formula & space group & system & functional & remark & result \\
\hline
surface-hydroxylated (0001) α-Al$_{2}$O$_{3}$ (areal density of bridging OH = 15.3 nm⁻²) & - & surface O atom (bonded to 2 Al, and to B of the adsorbate; 0.1 Å above the adsorbate-free surface's top heavy atom; one of 2 alike) beside the adsorbed product of the step O-H* + O-BCl2* → (O)2BCl* + HCl (earlier: BCl3 binds at O-H and loses Cl as HCl), adsorbed at an areal density of 0.73/nm² & PBEsol ΔSCF on r2SCAN+rVV10 geometries & its lab check passed, but had no case like this; the product may have lower forms & O 1s XPS peak position on a binding-energy scale zeroed at the adsorbate-free surface's vacuum level and calibrated with one measured line 535.54 eV; ΔBE(O 1s) vs. the substrate peak 1.20 eV \\
amorphous In-Zn-O with In:Zn = 1:1 & - & Zn atom (bonded to 4 O at 1.87 to 2.17 Å), defect-free quenched configuration #4 & HSE06 on r2SCAN geometries & such values missed their lab check; a learned potential made the glass; the sign means little, as η is near 1 & ⁶⁷Zn NMR quadrupolar coupling parameter C_Q 23.8 MHz \\
gas-phase reaction Pt(iPr-fmd)2 → Pt(iPr-fmd) + iPr-fmd & - & iPr-fmd: N,N'-diisopropylformamidinato & a collision-limit estimate on r2SCAN-D4//PBE0-D3(BJ) & not checked against measurements & log10 of the upper limit to the high-pressure-limit rate constant (s⁻¹) at 200 °C -25.7; log10 of the upper limit to the high-pressure-limit rate constant (s⁻¹) at 300 °C -17.3; log10 of the upper limit to the high-pressure-limit rate constant (s⁻¹) at 400 °C -11.5 \\
rhombohedral ZnInGaO$_{4}$ & R3m, No. 160 & zinc-site zirconium (Zr$_\text{Zn}$), ordered cell, defect charge +2, defect density 1e20 cm⁻³, scattering by free carriers not included & PBEsol (partly with r2SCAN force constants) + T-matrix and Boltzmann transport & the same calculation in r2SCAN missed its lab check on dopants that give free carriers; the defect's scattering is probably a little low; the real, disordered material conducts heat much less well & average rate of phonon scattering by defects at 0.5 THz 0.018 ns⁻¹; average rate of phonon scattering by defects at 1 THz 0.26 ns⁻¹; average rate of phonon scattering by defects at 1.5 THz 1.6 ns⁻¹; average rate of phonon scattering by defects at 2 THz 9.4 ns⁻¹; average rate of phonon scattering by defects at 3 THz 34 ns⁻¹; average rate of phonon scattering by defects at 4 THz 31 ns⁻¹ \\